Calculated properties

r²SCAN run on sulfur at the Σ9 (221)[1-10] symmetric tilt grain boundary in fcc copper, one solute atom per 0.77 nm² (remark: not checked against measurements) finished: FS segregation energy with the solute in its most stable site on either fracture surface, substitutional site in bulk Cu as zero (negative = bound) = -2.50 eV